LAK on r2SCAN geometries predicts that an O atom (neighbours Ga at 1.87 Å (which has 4 O), Ga at 1.92 Å (3 O), In at 2.32 Å (6 O); 2.63 Å from the defect) at interstitial H (charge -1; as H on metal; nearest metals Ga at 1.6 Å, Zn at 2.0 Å, Ga at 2.8 Å, In at 3.0 Å and Ga at 3.3 Å) in amorphous form of InGaZnO4 (remark: such values missed their lab check; a learned potential made the glass; usually not the lowest form at this charge; includes a lasting rearrangement of the glass) has an electric quadrupole coupling constant C_Q of the O-17 nucleus of 4.89 MHz and an electric field gradient asymmetry parameter of 0.48.